Within SOGGA, Ti-site Ag in β-Ti3Au (1 out of 24) is found to have a DOS within ~0.4 eV of E_F of 1.117 states/eV per atom.
Within r2SCAN, Ta4ScV7 (space group C2221) (middle one of the dopant pairs) (remark: doubtful: the average over energy may be far from the value at the Fermi level itself, and can even change the other way) is found to have a DOS within ~0.4 eV of E_F of 1.166 states/eV per atom.
Within PBEsol, Au3Ag7Al (space group P3) is found to have a DOS within ~0.4 eV of E_F of 0.287 states/eV per atom.
Within r²SCAN+rVV10, neutral antisite Co on the Ti sublattice (site 1 of 3) in Ti5Co6Ni (space group C2/m) (24-site supercell) is found to have a DOS within ~0.4 eV of E_F of 0.652 states/eV per atom, a near-E_F spin polarization of -1.51 %, a total spin magnetic moment of the cell of 10.65 μB and a largest atomic spin magnetic moment of 2.072 μB.
Within LDA, Sc8Ge3BiTe4 (space group R-3m) is found to have a DOS within ~0.4 eV of E_F of 0.289 states/eV per atom.
Within rVV10, Se-site Al (site 2 of 3) in ZrSe3 (space group P21/m) (1 out of 24) is found to have a DOS within ~0.4 eV of E_F of 0.196 states/eV per atom.
Within PBEsol, Ni2AlP (space group P21/c) is found to have a DOS within ~0.4 eV of E_F of 0.326 states/eV per atom, a polycrystalline shear modulus in the Voigt-Reuss-Hill approximation of 74.19 GPa, a Young's modulus E in the Hill approximation of 193.8 GPa, a Poisson's ratio ν_H in the Hill approximation of 0.306, a polycrystalline longitudinal sound velocity of 6.646 km/s and a polycrystalline transverse sound velocity of 3.511 km/s.
C-site N (site 2 of 2) in Lu4B3C4 (space group P2/m) (1 out of 16) was studied in r2SCAN, where its DOS within ~0.4 eV of E_F equals 0.188 states/eV per atom.
A neutral vacancy on the Y sublattice (site 1 of 4) in Y4ScSe7 (space group Cm) (36-site supercell) was studied in PBEsol, where its DOS within ~0.4 eV of E_F equals 0.075 states/eV per atom.
LiNa2F4 (space group Fd-3m) was studied in r²SCAN+D3(BJ), where its DOS within ~0.4 eV of E_F equals 1.780 states/eV per atom.
Within vdW-DF, Ta3Nb2N5 (space group P-6m2) is found to have a DOS within ~0.4 eV of E_F of 0.117 states/eV per atom.
Within r²SCAN+rVV10, a neutral vacancy on the Se sublattice (site 1 of 6) in W3ReS2Se6 (space group Pm) (24-site supercell) (remark: doubtful: the cells may differ in a second way, such as a distortion that only some of them made, so their differences needn't come from the stated change) is found to have a DOS within ~0.4 eV of E_F of 0.252 states/eV per atom.
Sb3Te2Se2 (space group C2/m) was studied in LDA, where its DOS within ~0.4 eV of E_F equals 0.382 states/eV per atom, its polycrystalline shear modulus in the Voigt-Reuss-Hill approximation equals 14.22 GPa, its Young's modulus E in the Hill approximation equals 37.91 GPa and its Poisson's ratio ν_H in the Hill approximation equals 0.333.
A neutral Nb vacancy in NbRhAu (space group I4mm) (27-atom cell) was studied in HSE06, where its DOS within ~0.4 eV of E_F equals 0.322 states/eV per atom.
Sn-site Bi in Au7AgIn2Sn2 (space group C2/m) (1 out of 4) was studied in AM05 (remark: doubtful), where its DOS within ~0.4 eV of E_F equals 0.354 states/eV per atom.
Within vdW-DF3-opt2, Ir substituting for Pt (site 4 of 4) in Ti2Pt9Zn (space group P4/mmm) (1 in 18) is found to have a DOS within ~0.4 eV of E_F of 0.526 states/eV per atom.
A neutral vacancy on the Mo sublattice (site 4 of 5) in Mo12PtSi3 (space group Pmmm) (32-site supercell) was studied in r2SCAN, where its DOS within ~0.4 eV of E_F equals 0.603 states/eV per atom.
Within r2SCAN, Sc4SbTe3 (space group Cmmm) is found to have a DOS within ~0.4 eV of E_F of 0.674 states/eV per atom.
Within r²SCAN+rVV10, C-site Ge (next to 4 W) in W2TiSiC4 (space group P3m1) (1 out of 16) (remark: doubtful: the average over energy may be far from the value at the Fermi level itself, and can even change the other way) is found to have a DOS within ~0.4 eV of E_F of 0.438 states/eV per atom.
Within HSE06, a neutral N interstitial defect in Ca5Sn2Sb (space group I4/mcm) (32-site supercell) is found to have a DOS within ~0.4 eV of E_F of 0.183 states/eV per atom.
TiNi2Al5 (space group I4/mmm) was studied in LDA, where its DOS within ~0.4 eV of E_F equals 0.327 states/eV per atom.
Ca3LaPd4 (space group P4/mmm) was studied in r2SCAN, where its DOS within ~0.4 eV of E_F equals 0.351 states/eV per atom.
CoB (space group Cmcm) was studied in mBEEF, where its DOS within ~0.4 eV of E_F equals 0.384 states/eV per atom.
Within LDA, neutral antisite Sb on the Au sublattice in Au2Ga2Sb (space group P63/mmc) (30-site supercell) is found to have a DOS within ~0.4 eV of E_F of 0.353 states/eV per atom.